According to transition-state theory on rev-vdW-DF2//r2SCAN+rVV10, the reaction Mo(NtBu)2(NMe2)2 → Mo(NtBu)2(NMe2)* + NMe2* (Mo(NtBu)2(NMe2)2 = bis(tert-butylimido)bis(dimethylamido)molybdenum) at a full inhibitor layer of trimethoxy(propyl)silane (bound by Si(nPr)(OMe)3 → SiC5H13O2* + CH2O* + ½ H2; 2.0 per nm²) on bare Mo(110) surface (surface cell area 1.54 nm², p = 10 Pa) (remark: not checked against measurements; a product has no bond to the surface, and might desorb; the inhibitors move aside, over an unknown barrier; with estimated vibrations) has a log10 of the rate constant of the reverse reaction in s⁻¹ at 250 °C of 1.6.
At the transition-state theory on r2SCAN+rVV10 level, the reaction Mo(MeCp)(CO)2(NO) → O* + C8H7MoNO2* (Mo(MeCp)(CO)2(NO) = dicarbonyl(methylcyclopentadienyl)(nitrosyl)molybdenum) at a full inhibitor layer of bis(dimethylamino)dimethylsilane (bound by SiMe2(NMe2)2 → SiC4H12N* + C2H6N*; 1.3 per nm²) on bare W(110) surface (surface cell area 1.48 nm², p = 10 Pa) (remark: not checked against measurements; a spectator ligand has slipped on or left its metal; an unconfirmed saddle; the inhibitors move aside, over an unknown barrier; with estimated vibrations) shows a log10 of the rate constant of the reverse reaction in s⁻¹ at 250 °C of -18.2.